compound	space group	case	functional	remark	energy of formation [eV]
TiTaNb	P3m1, trigonal	neutral tantalum monovacancy, 27-atom cell, from the pure elements	DFT-HSE06	doubtful: it includes the strain energy of another functional's geometry	2.48
Bi5SbSe3Te6	-	neutral antisite selenium on the tellurium sublattice (site 4 of 6) in a sheet, 30-atom cell, from the pure elements	r²SCAN+rVV10	doubtful: it includes the strain energy of another functional's geometry	-0.18
Ti2CdC	P6_3/mmc, hexagonal	neutral oxygen interstitial, 32-atom cell, from the pure elements	DFT-r2SCAN	-	-3.67
MnRh3Ga2	P-3m1, trigonal	neutral gallium monovacancy, 36-atom cell, from the pure elements	DFT-HSE06	doubtful: it includes the strain energy of another functional's geometry	3.91
Ti5C3P2	R-3m, rhombohedral	neutral hydrogen interstitial, 40-atom cell, from the pure elements	DFT-r2SCAN	-	0.78
NbW6Mo5	Immm, orthorhombic	neutral hydrogen interstitial, 24-atom cell, from the pure elements	DFT-HSE06	doubtful: it includes the strain energy of another functional's geometry	0.37
Zr2SnSiTe2	P-4m2, tetragonal	neutral zirconium monovacancy, 24-atom cell, from the pure elements	PET-OMat-S (machine-learned potential)	-	2.65
Hf4Zr3N7	C2/m, monoclinic	neutral zirconium monovacancy (site 1 of 2), 42-atom cell, from the pure elements	N12	doubtful: it includes the strain energy of another functional's geometry	3.06
MgCd2ZnS4	R3m, rhombohedral	neutral sulfur monovacancy (next to 3 Mg and 1 Zn), 32-atom cell, from the pure elements	OFR2	doubtful: it includes the strain energy of another functional's geometry	4.24
Fe9O10	P-1, triclinic	neutral oxygen monovacancy (site 4 of 5), 38-atom cell, Fe-rich	DFT-PBEsol	not the ground state	0.67
Zn7Se6Te	Imm2, orthorhombic	neutral selenium monovacancy (site 3 of 3), 28-atom cell, from the pure elements	DFT-r2SCAN	doubtful: it includes the strain energy of another functional's geometry	3.82
Ag9In2Bi	P4/mmm, tetragonal	neutral carbon interstitial, 24-atom cell, from the pure elements	DFT-HSE06	doubtful: it includes the strain energy of another functional's geometry	4.23